Compound & Symmetry & Method & Result \\
\hline
AgMg(SeO3)2 & C2/m & DFT-r2SCAN & elastic modulus c$_{44}$ 34.4 GPa; elastic modulus c$_{55}$ 15.4 GPa; elastic modulus c$_{66}$ 19.3 GPa; elastic modulus c$_{15}$ -1.4 GPa; elastic modulus c$_{25}$ 6.6 GPa; elastic modulus c$_{35}$ 6.7 GPa \\
Sr7Zr(BO3)6 & R-3 & DFT-r2SCAN & elastic modulus c$_{11}$ 87.5 GPa; elastic modulus c$_{12}$ 18.3 GPa; elastic modulus c$_{13}$ 19.9 GPa; elastic modulus c$_{33}$ 106 GPa; elastic modulus c$_{44}$ 43.6 GPa; elastic modulus c$_{14}$ -8.1 GPa \\